DFT-HSE06 predicts that ZrCuIn [F-43m] has a calculated bandgap energy of 0.0 eV.
TM predicts that Ta4Rh5In [No. 123] has a calculated bandgap energy of 0.0 eV.
DFT-HSE06 gives NiV2O6 [No. 15] (remark: doubtful: two programs disagree under PBEsol) a calculated bandgap energy of 4.1 eV.
HISS predicts that Au3Al2(0001) [No. 166] (t_film = 10.3 Å) has a calculated bandgap energy of 0.0 eV.
DFT-HSE06 gives CsNiC2N2Br [No. 139] a calculated bandgap energy of 2.8 eV.
DFT (LDA) gives YNiAl3(010) [No. 62] (t_film = 4.0 Å) a calculated bandgap energy of 0.0 eV.
DFT-HSE06 gives CaYAl2Si2 [No. 12] a calculated bandgap energy of 0.0 eV.
DFT-HSE06 gives L12 MnNi3 [Pm-3m] a calculated bandgap energy of 0.0 eV. Measurements on it find a band gap of 0 eV (ordered fcc, metallic, no gap).
DFT-HSE06 gives LaAuIn [No. 62] a calculated bandgap energy of 0.0 eV.
r2SCAN+SOC gives Ca8PtIn2(001) [No. 12] (t_film = 20.2 Å) a calculated bandgap energy of 0.0 eV.
N12 predicts that the (110) surface of CdO [Pm-3n] (8.8 Å film) has a calculated bandgap energy of 1.0 eV. Measurements on bulk CdO (Fm-3m) find an optical gap of 2.3 eV (direct).
rMGGAC predicts that a (001)-cut slab of Cr2TeO6 (ca. 9 Å thick, outermost oxygen exchanged for selenium) (remark: doubtful) has a calculated bandgap energy of 0.0 eV.
PBEsol+DMFT predicts that Cs2CuMnCl6 [No. 139] (remark: doubtful: differences from other cells or methods may come from unequal k-meshes, smearings or other settings) has a calculated bandgap energy of 0.9 eV.
HSEsol predicts that AuInTe2(001) [No. 121] (t_film = 6.9 Å) has a calculated bandgap energy of 2.2 eV.
DFT-HSE06 predicts that the (311) surface of PtAg3 [Pm-3m] (3.6 Å film) has a calculated bandgap energy of 0.0 eV.
DFT-PBEsol gives Mg3Au2Zn4(010) [No. 12] (t_film = 8.5 Å) a calculated bandgap energy of 0.0 eV.
DFT-r2SCAN predicts that C49 ZrSi2 has a calculated bandgap energy of 0.0 eV. Measurements on ZrSi2 (Cmcm) find a band gap of 0 eV (metallic, no gap).
DFT-r2SCAN predicts that Ti2AgCu3 [No. 156] has a calculated bandgap energy of 0.0 eV.
DFT-HSE06 predicts that a (10-10) film of RuB (about 12 Å thick, with Ga for the outermost B) has a calculated bandgap energy of 0.0 eV.
DFT-HSE06 gives Mg5YAg6(001) [No. 10] (t_film = 7.1 Å) a calculated bandgap energy of 0.0 eV.
HISS predicts that the (001) surface of Ta6Cr5Mn [Immm] (19.4 Å film) has a calculated bandgap energy of 0.0 eV.
DFT-r2SCAN gives BaCuSi(100) [No. 129] (t_film = 4.2 Å) a calculated bandgap energy of 0.0 eV.
DFT-HSE06 gives SrSn2Se3 [Pmc21] a calculated bandgap energy of 0.7 eV.
HSE03 gives the (10-10) surface of ZrRh3Zn2 [P-3m1] (3.8 Å film) a calculated bandgap energy of 0.0 eV.